| Crystal | Symmetry | Functional | Formation enthalpy [eV per atom] |
|---|---|---|---|
| monoclinic Ni2MnCl6 | C2/m | r2SCAN+U+rVV10 | -1.23 |
| trigonal Li10Cu2BN5 | P-3m1 | r2SCAN | -0.53 |
| cubic Li2NiH7 | Fm-3m | r2SCAN | -0.02 |
| CuCoF6 | C2/c | r2SCAN+U | -1.89 |